Simulation summary

Crystal, Symmetry, Case, Theory, Result, observed
Hf3Au4Sn4, I-42m, -, DFT (r2SCAN), cell volume per atom 24.0 Å³ per atom, -
Li2CuVSe2S2, Pmm2, -, DFT (r2SCAN), bulk modulus 18 GPa, -
Zr8N7, P4/mmm, -, DFT (r2SCAN), bulk modulus 238 GPa, -
GeSiN2, Pna21, temperature: 300, DFT (r2SCAN), "lattice thermal conductivity along the most conductive direction at room temperature (BTE, r2SCAN) 73.18 W/mK; isotopically pure average lattice thermal conductivity at room temperature (r2SCAN, BTE) 59.80 W/mK; proportion of heat-carrying phonon scattering due to four-phonon interactions in an r2SCAN BTE calculation at room temperature 4.3 %; mean free path above which phonons carry half of the heat at room temperature (Boltzmann transport, r²SCAN) 298.2 nm; aa component of the lattice thermal conductivity tensor at room temperature (BTE with r2SCAN force constants) 73.18 W/mK; κ_lat,b (300 K, BTE, r2SCAN) 30.15 W/mK", -
Au4Be3, R-3m, -, DFT (r2SCAN), cell volume per atom 14.0 Å³ per atom, -
"SbO2 (antimony(III,V) oxide)", Pna21, -, DFT (r2SCAN), calculated density 6.53 g/cm3; energy above the lowest-energy combination of other phases -83 meV atom⁻¹; cohesive energy (E_coh) 4.24 eV atom⁻¹, "density = 6.641 g/cm³ (cervantite, X-ray density); SbO2 (phase not stated): cohesive energy = 4.1853 eV per atom (0 K)"
MoSe2 (molybdenum diselenide), P31m, -, r2SCAN+rVV10, cell volume per atom 21.2 Å³ per atom, -
AgScV2Te4, Pmna, -, DFT (r2SCAN), E_form -0.74 eV atom⁻¹, -